## the gas-phase ligand exchange Ga(CH3)3 + SiF4 → Ga(CH3)2F + SiF3CH3
transition-state theory with Eckart tunneling on PBE0-D3(BJ)//ωB97X-D3(BJ) results
remark: not checked against measurements
log10 k at 100 °C (high-pressure limit, k in cm³ molecule⁻¹ s⁻¹): -24.8
log10 k at 200 °C (high-pressure limit, k in cm³ molecule⁻¹ s⁻¹): -22.6
log10 k at 300 °C (high-pressure limit, k in cm³ molecule⁻¹ s⁻¹): -21.2
log10 k at 400 °C (high-pressure limit, k in cm³ molecule⁻¹ s⁻¹): -20.1

## Zn on the Al site at the Σ3 (111)[1-10] symmetric tilt grain boundary of CsCl-type NiAl, areal solute density 1.76 atoms/nm²
RPBE results
remark: not checked against measurements; the solute's site lies off the boundary plane
ΔE_seg, most stable site, referenced to the like site in bulk NiAl (negative for binding): 0.03 eV